First-principles data

According to r²SCAN+D3(BJ), P substituting for Cu (PCu) in delafossite copper aluminum oxide (R$\bar{3}$m) (sublattice concentration 1/13) has a cell spin magnetic moment of 2 μ_B and a highest spin moment of any atom of 0.326 μ_B.
At the DFT-PBEsol level, As substituting for O (AsO) (site 1 of 4) in post-titanite CaGe$_{2}$O$_{5}$ (sublattice concentration 1/20) shows a cell spin magnetic moment of 1 μ_B and a highest spin moment of any atom of 0.275 μ_B.
According to DFT-r2SCAN, Ge substituting for Ni (GeNi) (next to 8 Fe and 4 Mn) in tetragonal Ni$_{2}$PdFe$_{6}$Mn$_{3}$ (P4mm) (sublattice concentration 1/8) (remark: doubtful) has a cell spin magnetic moment of 118.3 μ_B.
At the TASK level, Ge substituting for Bi (GeBi) in monoclinic Bi$_{2}$ZnO$_{4}$ (C2/m) (sublattice concentration 1/8) shows a cell spin magnetic moment of 1 μ_B and a highest spin moment of any atom of 0.404 μ_B.
According to rev-vdW-DF2, Sb substituting for Te (site 1 of 2) in W2SSeTe2 (P3m1) (25% Sb) (remark: doubtful) has a cell spin magnetic moment of 0.217 μ_B and a highest spin moment of any atom of 0.103 μ_B.
According to r²SCAN+rVV10, Cu substituting for Mg (CuMg) in orthorhombic GaMg$_{2}$PN$_{4}$ (Pmn2$_{1}$) (25% Cu substitution) has a cell spin magnetic moment of 1 μ_B and a highest spin moment of any atom of 0.491 μ_B.
According to r²SCAN+D3(BJ), the neutral Br self-interstitial (Br$_\text{i}$) in orthorhombic ReCl$_{2}$Br$_{2}$ (Immm) (30 atoms per supercell) has a cell spin magnetic moment of 1 μ_B and a highest spin moment of any atom of 1.183 μ_B.
According to DD-r²SCANH, W substituting for Cd in wurtzite CdSe (P63mc) (1 in 18) (remark: doubtful) has a cell spin magnetic moment of 2 μ_B and a highest spin moment of any atom of 1.524 μ_B.
At the AM05 level, K substituting for Ba (K$_\text{Ba}$) (10-fold site) in monoclinic V$_{3}$Ba$_{2}$O$_{9}$ (P2$_{1}$) (sublattice concentration 1/4) shows a cell spin magnetic moment of 1 μ_B and a highest spin moment of any atom of 0.642 μ_B.
According to WC, substitutional S (SB) (7-fold site) in α-boron (8.33% S substitution) has a cell spin magnetic moment of 0.962 μ_B and a highest spin moment of any atom of 0.313 μ_B.
At the DFT-r2SCAN level, Bi substituting for Si (BiSi) in cubic tribarium silicate (P$\bar{4}$3m) (sublattice concentration 1/4) shows a cell spin magnetic moment of 1 μ_B and a highest spin moment of any atom of 0.193 μ_B.
At the DFT-r2SCAN level, Sb substituting for Sn (SbSn) in orthorhombic SnFeAg$_{2}$Se$_{4}$ (Pmn2$_{1}$) (sublattice concentration 1/4) (remark: doubtful: the moment doesn't fit the electron count, so bands are partly filled on this k-mesh) shows a cell spin magnetic moment of 0.855 μ_B and a highest spin moment of any atom of 3.454 μ_B.
At the DFT-r2SCAN level, a neutral Te monovacancy (VTe) (next to 4 Sc) in monoclinic Cu$_{2}$Sc$_{3}$CsTe$_{6}$ (C2/m) (36 atoms per supercell) (remark: doubtful: the moment doesn't fit the electron count, so bands are partly filled on this k-mesh) shows a cell spin magnetic moment of 1.241 μ_B and a highest spin moment of any atom of 0.142 μ_B.
At the r²SCAN+rVV10 level, a neutral Al vacancy (next to 8 Co) in Co3NiAl4 (P4/mmm) (32-atom cell) (remark: doubtful) shows a cell spin magnetic moment of 1.078 μ_B.
According to DFT-HSE06, a neutral O vacancy (next to 1 Cr and 3 Fe) in Fe2CrO5 (C2/c) (48-atom cell) (remark: doubtful: the cells may be in different spin or electronic states, so their differences needn't come from the stated change) has a cell spin magnetic moment of 2 μ_B and a highest spin moment of any atom of 2.605 μ_B.
According to optPBE-vdW, a neutral Mg-on-Au antisite in MgAu2O4 (C2/c) (28-atom cell) (remark: doubtful: the moment doesn't fit the electron count, so bands are partly filled on this k-mesh) has a cell spin magnetic moment of 0.780 μ_B and a highest spin moment of any atom of 0.080 μ_B.
At the DD-RSH-CAM level, C substituting for As (CAs) (site 2 of 3) in tetragonal Al$_{5}$InAs$_{6}$ (P$\bar{4}$m2) (sublattice concentration 1/12) (remark: doubtful) shows a cell spin magnetic moment of 0.500 μ_B and a highest spin moment of any atom of 0.165 μ_B.
According to DFT (LDA), P substituting for O (site 1 of 4) in CaGa4O7 (C2/c) (1 in 14) (remark: doubtful: the k-mesh, or the interpolation on it, may be too coarse) has a cell spin magnetic moment of 0.500 μ_B and a highest spin moment of any atom of 0.280 μ_B.
At the DFT-PBEsol level, Si substituting for Al (SiAl) in tetragonal AlFe$_{2}$Ta (P4/mmm) (sublattice concentration 1/8) (remark: doubtful) shows a cell spin magnetic moment of 0.215 μ_B and a highest spin moment of any atom of 0.017 μ_B.
According to DFT-r2SCAN, Rh substituting for Co (RhCo) (site 2 of 3) in orthorhombic RuCo$_{3}$La$_{2}$Ge$_{4}$ (C222) (sublattice concentration 1/9) (remark: doubtful) has a cell spin magnetic moment of 3.818 μ_B.
At the DFT-PBEsol level, Co substituting for Ge (4-fold site) in Ge3N4 (I41/amd) (1 in 12) (remark: doubtful: the moment doesn't fit the electron count, so bands are partly filled on this k-mesh) shows a cell spin magnetic moment of 1.868 μ_B and a highest spin moment of any atom of 1.432 μ_B.
At the DFT-PBEsol level, the neutral N self-interstitial (N$_\text{i}$) in monoclinic Ti$_{2}$HfMg$_{3}$N$_{6}$ (C2/m) (48 atoms per supercell) shows a cell spin magnetic moment of 1 μ_B and a highest spin moment of any atom of 0.217 μ_B.
At the DFT (LDA) level, P substituting for S (PS) (next to 3 Cd and 1 Hg) in rhombohedral Zn$_{2}$Hg$_{2}$Cd$_{3}$S$_{7}$ (R3m) (3.57% P substitution) (remark: doubtful: the moment doesn't fit the electron count, so bands are partly filled on this k-mesh) shows a cell spin magnetic moment of 0.556 μ_B and a highest spin moment of any atom of 0.211 μ_B.
According to DFT-r2SCAN, Mn substituting for Ag in Ag2HgSnSe2Te2 (C2) (1 in 8) (remark: doubtful: the moment doesn't fit the electron count, so bands are partly filled on this k-mesh) has a cell spin magnetic moment of 4.627 μ_B and a highest spin moment of any atom of 4.387 μ_B.